Calculated properties

We ran DFT (LDA) on a periodic (110) heterostructure of rutile-structured TiO2 and SnO2 (2 and 2 cation planes in turn, stress-free, space group P-1, the ideal rutile cell's axes a ≤ b) (remark: not checked against measurements) and found that its length of lattice vector a is 4.656 Å, its unit cell parameter b is 4.665 Å, its c lattice parameter is 3.063 Å, its volume per f.u. is 33.26 Å3 and its maximum absolute deviation of the lattice angles α, β, γ from 90° is 0.9 degrees.
We ran ωB97M-V/SMD//B3LYP-D4 with no outer waters on the monoanion [ZrF5(H2O)]⁻ in water solution (octahedral, singlet) and found that its highest occupied orbital eigenvalue εH is -12.303 eV, its LUMO eigenvalue (state may have diffuse character) is 0.734 eV, its solvation energy ΔE_solv in implicit solvent is -282.9 kJ/mol and its dipole moment relative to the centre of mass is 7.69 D.